Computed values

PBEsol ΔSCF on r2SCAN geometries predicts that a phosphorus substitutional complexed with a fluorine interstitial in alpha-germanium (at the measured lattice, charge 0, atom: P with 4 Ge at 2.40 to 2.62 Å, part of the defect) (remark: such values missed their lab check, which had only other elements; one k-point can split like atoms by about 0.3 eV; less sure, as charge may have moved towards the hole) has a core-level P 2p binding-energy shift (relative to P on Ge's site at charge +1) of -0.54 eV.
HSE06 ΔSCF on r2SCAN geometries predicts that P on Ge's site next to P on Si's site in zinc-blende SiGe (F-43m) (an ordered alloy, charge 0, atom: P with 3 Si at 2.24 to 2.26 Å, part of the defect) (remark: such values missed their lab check, which had only other elements; one k-point can split like atoms by about 0.3 eV) has a core-level P 2p binding-energy shift (relative to P on Ge's site at charge +1) of -1.72 eV.
PBEsol ΔSCF on r2SCAN geometries predicts that a phosphorus dopant on a silicon site complexed with a phosphorus dopant on a silicon site in β-trisilicon tetranitride (charge 0, atom: P with 3 N at 1.72 to 1.77 Å, part of the defect) (remark: such values missed their lab check, which had only other elements) has a core-level P 2p binding-energy shift (relative to P on Si's site at charge +1) of -2.79 eV.
HSE06 ΔSCF on r2SCAN geometries gives Mg on In's site in zinc-blende InP (F-43m) (charge -1, atom: P with 1 Mg at 2.51 Å and 3 In at 2.53 Å, 2.5 Å from the defect) (remark: such values missed their lab check, which had only other elements; one k-point can split like atoms by about 0.3 eV) a core-level P 2p binding-energy shift (relative to the perfect crystal) of -0.61 eV.
HSE06 ΔSCF on r2SCAN geometries gives a phosphorus dopant on a silicon site complexed with an oxygen interstitial in 4H-carborundum (4H polytype, charge +1, on the Si site with 4 C at 1.88 to 1.89 Å and the C site with 4 Si at 1.88 to 1.90 Å, atom: P with 4 C at 1.78 to 1.82 Å, part of the defect) (remark: such values missed their lab check, which had only other elements) a core-level P 2p binding-energy shift (relative to P on Si's site at charge +1) of -0.18 eV.
HSE06 ΔSCF on r2SCAN geometries gives P on Al's site in wurtzite AlN (P63mc) (charge -2, atom: P with 2 N at 1.84 to 1.85 Å and 2 Al at 2.54 Å, part of the defect) (remark: such values missed their lab check, which had only other elements) a core-level P 2p binding-energy shift (relative to P on Al's site at charge +2) of -6.65 eV.
PBEsol ΔSCF on r2SCAN geometries predicts that a phosphorus interstitial in zinc-blende gallium monophosphide (No. 216) (charge +1, atom: P with 1 P at 2.19 Å and 3 Ga at 2.35 to 2.45 Å, bonded to the defect's own P) (remark: such values missed their lab check, which had only other elements) has a core-level P 2p binding-energy shift (relative to the perfect crystal) of 0.64 eV.
HSE06 ΔSCF on r2SCAN geometries gives a gallium dopant on a silicon site complexed with a phosphorus dopant on a silicon site in low quartz (silicon(IV) oxide) (charge 0, atom: P with 4 O at 1.49 to 1.55 Å, part of the defect) (remark: such values missed their lab check, which had only other elements) a core-level P 2p binding-energy shift (relative to P on Si's site at charge +1) of -1.43 eV.
PBEsol ΔSCF on r2SCAN geometries predicts that a phosphorus dopant on a nitrogen site complexed with a fluorine interstitial in wurtzite gallium mononitride (No. 186) (charge +3, atom: P with 2 N at 1.71 to 1.79 Å and 3 Ga at 2.15 to 2.59 Å, part of the defect) (remark: such values missed their lab check, which had only other elements) has a core-level P 2p binding-energy shift (relative to P on Ga's site at charge +2) of -2.43 eV.
r2SCAN ΔSCF gives a phosphorus dopant on an oxygen site in β-gallium sesquioxide (charge +1, on the O site with 3 Ga at 1.84 to 1.94 Å, atom: P with 1 O at 1.74 Å and 3 Ga at 2.22 to 2.24 Å, part of the defect) (remark: such values missed their lab check, which had only other elements) a core-level P 2p binding-energy shift (relative to P on Ga's site at charge +2) of -4.55 eV, an initial-state part of the P 2p shift (relative to P on Ga's site at charge +2) of -3.65 eV and a final-state (screening) part of the P 2p shift (relative to P on Ga's site at charge +2) of -0.90 eV.